{"formula": "6-layer WS2 in AbA BcB AbA CaC AbA BcB stacking", "case": "stacking notation starts at the bottom, capitals mark anions", "xc": "HSE06 on r2SCAN+rVV10 geometries", "remark": "not checked against measurements", "mean electrostatic potential at layer 2's atoms minus layer 1's (from the bottom) [mV]": -40.9, "mean electrostatic potential at layer 3's atoms minus layer 2's (from the bottom) [mV]": 49.1, "mean electrostatic potential at layer 4's atoms minus layer 3's (from the bottom) [mV]": 49.2, "mean electrostatic potential at layer 5's atoms minus layer 4's (from the bottom) [mV]": -49.3, "mean electrostatic potential at layer 6's atoms minus layer 5's (from the bottom) [mV]": -54.3}
{"formula": "5-layer stack of H-MoTe2 in AbA BcB AbA BcB CaC stacking", "case": "stacking notation starts at the bottom, capitals mark anions", "xc": "optB86b-vdW", "remark": "not checked against measurements", "mean electrostatic potential at layer 2's atoms minus layer 1's (from the bottom) [mV]": -42.6, "mean electrostatic potential at layer 3's atoms minus layer 2's (from the bottom) [mV]": 49.8, "mean electrostatic potential at layer 4's atoms minus layer 3's (from the bottom) [mV]": -54.2, "mean electrostatic potential at layer 5's atoms minus layer 4's (from the bottom) [mV]": -63.7}
{"formula": "4-layer stack of MoSi2N4 in AbBcBbA CaAbAaC AbBcBbA BcCaCcB stacking", "case": "stacking notation starts at the bottom, capitals mark anions", "xc": "HSE06 on r2SCAN+rVV10 geometries", "remark": "not checked against measurements", "mean electrostatic potential at layer 2's atoms minus layer 1's (from the bottom) [mV]": -119.0, "mean electrostatic potential at layer 3's atoms minus layer 2's (from the bottom) [mV]": 124.9, "mean electrostatic potential at layer 4's atoms minus layer 3's (from the bottom) [mV]": 122.1}